First-principles data

Compound  Symmetry  System  Method  Remark  Result
V_O with added H near the a-HfO2/a-InGaZn4O7 interface  -  0.9 angstroms inside the InGaZn4O7 (amorphous) from interface 2  DFT (r2SCAN)  one site in one model; one charge is only metastable; the glass itself may hold the carrier; the passivant doesn't stay bonded at the defect; a nearby site is lower; a lower state of another sort isn't counted; includes a wider rearrangement of the stack; its depth differs with its charge; the same calculation in HSE06 missed its lab check  transition level above valence band of amorphous InGaZn4O7 (+3/+2) -0.60 eV
the bcc Mo(110) / 3 atomic planes of N-terminated rock-salt TiN(111) / bcc W(110) junction  -  listed from the bottom up, matched at 10:9:10 surface cells, strained by up to 1.1%, close-packed rows parallel  DFT (r2SCAN)  an idealized interface  interlayer spacing (between the lower Mo and the TiN) 1.25 Å; shortest Mo-N distance (between the lower Mo and the TiN) 2.06 Å; shortest Mo-Ti distance (between the lower Mo and the TiN) 2.80 Å
CH3C adsorbed on Mo(321)  -  -  RPBE//rev-vdW-DF2  the same calculation in rev-vdW-DF2 missed its lab check  formation energy (against CH4(g) and H2(g)) 1.71 eV
Fe2P-type Pd2Si  -  -  DFT (r2SCAN)  not checked against measurements; the phonons aren't converged  product ρλ of resistivity and mean free path (constant mean free path, along a) 21.9 ×10⁻¹⁶ Ω m²; product ρλ of resistivity and mean free path (constant mean free path, along c) 14.3 ×10⁻¹⁶ Ω m²; product ρλ of resistivity and mean free path (constant mean free path, averaged over directions) 18.6 ×10⁻¹⁶ Ω m²
amorphous Ga-Zn mixed oxide with a molar Ga-to-Zn ratio of 1:1  -  H atom (neighbours Zn at 2.05 Å (which has 3 O); nearest O at 2.64 and 2.89 Å; H at 0.764 Å) at an O vacancy holding two H (charge +1; as H2; the missing O was bonded to 2 Ga and 2 Zn; nearest metals Ga at 1.9 Å, Zn at 2.4 Å, Zn at 3.0 Å, Zn at 3.0 Å and Ga at 3.1 Å)  DFT (r2SCAN)  a learned potential made the glass; this form is never the stable one in HSE06  net s spin on the atom (in its PAW sphere) -0.002 electrons
conversion of Ta(NH)Br2* + H* to Ta(NH)Br* + HBr* on the N termination of ε-TaN(10-11)  -  -  rev-vdW-DF2  this method puts whole depositions too far uphill  reaction energy (each species adsorbed separately) 2.58 eV
SiCl3CH2CHCH2(a) → SiCl2CH2CHCH2(a) + Cl(a) on CoSi(100)-Co/Si  -  -  rev-vdW-DF2  this method missed its lab check; DFT didn't follow the whole path  energy of the transition state relative to the gas-phase reactant -1.38 eV
process e⁻ + SnH(CF3) → SnH + CF3⁻ (dissociative attachment, gas phase)  -  -  r²SCAN-D4//ωB97X-D3(BJ)  not checked against measurements  thermochemical threshold energy at 0 K 0.66 eV
F on O's site in amorphous In-Ga-Zn oxide (In:Ga:Zn = 2:2:1)  -  at an O site originally bonded to Ga at 1.83 Å, Ga at 1.87 Å, In at 2.19 Å  hybrid DFT (HSE06)  a learned potential made the glass; not checked against measurements; one site in one model  transition level below conduction band (+1/-1) -0.58 eV
Cu(hfac)(cod) adsorbed on Cu(111)  -  cod: 1,5-cyclooctadiene, hfac: hexafluoroacetylacetonate  detailed balance with unit sticking on rev-vdW-DF2  this method missed its lab check on binding energies; some starts fell apart, so it may be short-lived  log10 of the desorption rate constant in s⁻¹ (200 °C) 7.6; log10 of the desorption rate constant in s⁻¹ (300 °C) 9.3; log10 of the desorption rate constant in s⁻¹ (400 °C) 10.6
interstitial O in amorphous In-Ga-Zn oxide (In:Ga:Zn = 2:1:1)  -  at a site where it rests at charge 0 as a peroxide ion, with O bonded to In at 2.25 Å, In at 2.27 Å, In at 2.28 Å, and O bonded to In at 2.15 Å, In at 2.59 Å  DFT (r2SCAN)  a learned potential made the glass; not checked against measurements, and a related check on crystals missed; one site in one model  transition level above valence band (0/-2) 0.29 eV
ZrO2 in the tetragonal P42/nmc phase with 6.25% gadolinium and 6.25% niobium substitution on the cation sublattice  -  fully relaxed Zr28Gd2Nb2O64 supercell, one special quasi-random structure  DFT-PBEsol  the same calculation in r2SCAN+rVV10 missed its lab check  energy relative to the polar Pca21 phase 8.7 meV per formula unit
gaseous C2F5Cl  -  name: chloropentafluoroethane  binary-encounter-Bethe (BEB) theory on Hartree-Fock orbitals with an ωB97M-V threshold  -  peak total electron-impact ionization cross section 9.86 Å²
CH3Br on Mo/N-terminated β-Mo2N(001)  -  -  detailed balance with unit sticking on optB88-vdW//rev-vdW-DF2  the same calculation in rev-vdW-DF2 missed its lab check on binding energies  log10 of the desorption rate constant in s⁻¹ (200 °C) 6.0; log10 of the desorption rate constant in s⁻¹ (300 °C) 7.4; log10 of the desorption rate constant in s⁻¹ (400 °C) 8.5
atomic F adsorbed on bare anatase TiO2(101)  -  areal density of adsorbates: 0.86 nm⁻²  r²SCAN+rVV10  -  deformation energy of the surface 2.31 eV; interaction energy of the deformed adsorbate and surface -4.22 eV; nonlocal dispersion term of the adsorption energy -0.05 eV; zero-point energy change on adsorption 0.06 eV; highest harmonic wavenumber of the adsorbate 728 cm-1
CH3OH* → CH3* + OH* on Si-terminated PtSi(011) (lattice parameters b < a < c)  -  -  r²SCAN+rVV10//rev-vdW-DF2  the same calculation in rev-vdW-DF2 missed its lab check  activation barrier from the adsorbed reactant 0.79 eV; energy of the transition state relative to the gas-phase reactant -0.24 eV
gas-phase reaction SeMe(hmds) → SeMe + hmds  -  hmds: bis(trimethylsilyl)amido  PBE0-D3(BJ)  not checked against measurements  bond dissociation enthalpy at 298 K 254.0 kJ/mol; reaction entropy at 298 K and 1 bar 198 J/(mol K)
amorphous Ga-Zn mixed oxide with a molar Ga-to-Zn ratio of 1:2  -  O atom (bonded to 2 Ga and 1 Zn; 2.60 Å from the defect) at interstitial H (charge -1; as H on metal; nearest metals Zn at 1.7 Å, Zn at 1.7 Å, Zn at 2.6 Å, Ga at 2.6 Å and Zn at 3.4 Å)  LAK on r²SCAN geometries  such values missed their lab check; a learned potential made the glass; usually not the lowest form at this charge  quadrupole coupling C_Q of ¹⁷O 4.30 MHz
CH2CH* → CH2* + CH* on Si-terminated CoSi2(111)  -  -  harmonic transition-state theory on r²SCAN+rVV10//rev-vdW-DF2  the same calculation in rev-vdW-DF2 missed its lab check on barriers  log10 of the forward rate constant in s⁻¹ (200 °C) -4.7; log10 of the forward rate constant in s⁻¹ (300 °C) -1.6; log10 of the forward rate constant in s⁻¹ (400 °C) 0.6; log10 of the backward rate constant in s⁻¹ (300 °C, per site at unit coverages) 5.8
amorphous phase of In-Ga-Zn-O with 3:1:1 cation stoichiometry  -  Zn atom (bonded to 3 O; to 4 O without the defect; 2.79 Å from the defect) at an O vacancy (charge +2; the missing O was bonded to 2 In and 2 Zn; nearest metals In at 2.2 Å, In at 2.3 Å, Zn at 2.4 Å, Zn at 2.8 Å and Zn at 3.0 Å)  DFT (r2SCAN)  such values missed their lab check; a learned potential made the glass  quadrupole coupling C_Q of ⁶⁷Zn 49.7 MHz; field-gradient asymmetry η 0.48
Σ3 (33-1)/(1 1 13)[1-10] asymmetric tilt grain boundary in fcc Rh  -  -  DFT-PBEsol  not checked against measurements; the cut leaves faces that lie above the crystal's plain ones  work of separation 4.87 J/m²
aqueous [CrCl3(OH)(H2O)2]⁻ ion  -  octahedrally coordinated, quartet spin state  B3LYP-D4/C-PCM with no outer waters  -  shortest bond length from Cr to Cl 2.338 Å; longest bond length from Cr to Cl 2.391 Å; bond length from Cr to hydroxide 1.890 Å; shortest bond length from Cr to water 2.108 Å; longest bond length from Cr to water 2.141 Å
polar Pca2₁ phase of ZrO2 with 6.25 cat.% Al and compensating vacancies on 1.56% of O sites  -  biaxially strained (-1%) (111) film, single Zr30Al2O63 SQS, coherent polarization reversal by exchange of the polar and nonpolar spacer layers  r²SCAN+rVV10  the polar phase is strongly distorted  volume per cation site (at the transition state) 33.69 Å³; calculated band gap (at the transition state) 4.02 eV
bixbyite In2O3  Ia-3  P on In's site, C2-symmetric In site, charge +2, no free-carrier scattering  HSE06 (partly with r²SCAN force constants) + T-matrix and Boltzmann transport  the same calculation in r2SCAN missed its lab check on dopants that give free carriers; the defect's scattering is probably a little low; rough, as it's largely extrapolated to long waves  lattice thermal conductivity at 300 K (1e21 defects/cm³) 3.78 W/(m K)
clean Al(111) surface  -  band of the Al-Cl stretch of Cl bonded to Al (one mode per cell) at the reacting site after the step HfCl4 → HfCl3* + Cl*, slab model with a cell area of 1.1 nm²  rev-vdW-DF2  such values missed their lab check in r2SCAN+rVV10; the product may have lower forms  harmonic wavenumber 425 cm-1
zinc blende ZnTe  -  substitutional rhenium on the zinc site  G0W0@r²SCAN + r²SCAN+rVV10 relaxation energies  spin-orbit coupling matters here, and is left out; less sure for a partly filled d or f shell; not converged with the cell's size; not checked against measurements  transition level above valence band (+1/0) 1.41 eV
clean Ru(0001) surface  -  reaction Hf(MeCp)2Me(OMe) → Hf(MeCp)2(OMe)* + Me* (Hf(MeCp)2Me(OMe) = methoxo(methyl)bis(methylcyclopentadienyl)hafnium) at a full inhibitor layer of butanal (bound by butanal → C4H7O* + ½ H2; 3.8 per nm²), 1.57 nm² slab cell, gas phase at 10 Pa  transition-state theory on r²SCAN+rVV10  not checked against measurements; with estimated vibrations  log10 of the prefactor of the reaction from the adsorbed state in s⁻¹ (250 °C) 10.4; log10 of the rate constant of the reaction from the adsorbed state in s⁻¹ (250 °C) -4.1
InGaZnO4 in a low-density amorphous state at 5.53 g/cm³  -  Zn atom (bonded to 4 O at 1.87 to 2.31 Å), defect-free, melt-quenched sample 2  r²SCAN with semicore states  such values missed their lab check; a learned potential made the glass  quadrupole coupling C_Q of ⁶⁷Zn 44.8 MHz
SiCl2 adsorbed on Si-terminated TiSi(210) (axes b < c < a)  -  -  optB88-vdW//rev-vdW-DF2  the same calculation in rev-vdW-DF2 missed its lab check on binding energies  harmonic free energy of adsorption at 10 Pa (200 °C) -1.10 eV; harmonic free energy of adsorption at 10 Pa (300 °C) -0.84 eV; harmonic free energy of adsorption at 10 Pa (400 °C) -0.58 eV
amorphous In-Ga-Zn oxide (In:Ga:Zn = 2:1:2)  -  O atom (bonded to 1 Ga and 3 Zn; 3.15 Å from the defect) at an O vacancy holding one H (charge -1; as H on metal; the missing O was bonded to 1 In, 1 Ga and 1 Zn; nearest metals Ga at 1.9 Å, Zn at 1.9 Å, In at 2.2 Å, In at 3.5 Å and Ga at 3.5 Å)  DFT (r2SCAN)  not checked against measurements; a learned potential made the glass; it may ionize in a larger cell; metals trap two of the electrons, and in HSE06 such forms are almost never as stable as charge +1; without the cell's charged background, about 0.2 eV higher per unit of positive charge; with the core hole its sign may differ  initial-state O 1s binding-energy shift (relative to its element's mean in the defect-free film) 0.07 eV; initial-state O 1s binding-energy shift (relative to the same atom without the defect) 0.01 eV
gas-phase protolysis Ir(Me-amd)(CO)2 + N2H4 → Ir(NH2NH)(CO)2 + HMe-amd  -  HMe-amd: N,N'-dimethylacetamidine, Me-amd: N,N'-dimethylacetamidinate  ωB97X-D3(BJ)  -  reaction entropy at 298 K and 1 bar 8.1 J/(mol K); zero-point contribution to the reaction enthalpy 3.3 kJ/mol
koutekite (Cu5As2)  -  r2SCAN-relaxed structure, c < a < b  DFT (r2SCAN)  -  mean Fermi velocity 6.58 ×10⁵ m/s